{"formula": "AuBi2Pu", "sg": "P4/nmm", "xc": "r²SCAN+rVV10", "magnetic moment [μ_B/atom]": 0.00}
{"formula": "Fe3Sn4", "sg": "C2/m", "xc": "r2SCAN meta-GGA", "magnetic moment [μ_B/atom]": 0.00}